DFT results

crystal & system & functional & remark & reaction energy after desorption of the gaseous product, relative to the separated reactants [eV] & energy of reaction from isolated reactants to adsorbed products, before any product desorbs [eV] & energy of desorption of the gaseous product [eV] \\
\hline
hydroxylated wurtzite ZnO(0001), with 5.6 bridging OH per nm² & reaction O-H* + GaMe3 → O-GaMe2* + CH4 (first ligand exchange), 1.08 nm² cell & rev-vdW-DF2//r²SCAN+rVV10 & not checked against measurements; the polar slab has an unscreened field & -1.87 & -1.92 & 0.05 \\